Compound; Space group; Theory; Hole mass (harmonic mean over directions) [m_e]
CdSnO2; Pmm2; rVV10; 0.210
Mg4CdHgTe6; P1; DFT-PBEsol; 0.301